DFT results

[r2SCAN with a full core hole] amorphous InGaZnO4 of low density (4.75 g/cm³), O atom (neighbours Ga at 1.87 Å (which has 5 O), Ga at 1.87 Å (4 O), Ga at 1.96 Å (5 O)), defect-free, quenched sample 7, 1 eV broadening, energy scale calibrated to ZnO's measured peak (remark: such values missed their lab check; a learned potential made the glass): onset of the O K-edge absorption (where the cross-section reaches 0.25 Mb) = 533.25 eV, centroid of the O K-edge absorption (over 528 to 548 eV) = 538.76 eV, peak energy of the O K-edge absorption (1st of 2 peaks) = 535.0 eV, peak energy of the O K-edge absorption (2nd of 2 peaks) = 537.5 eV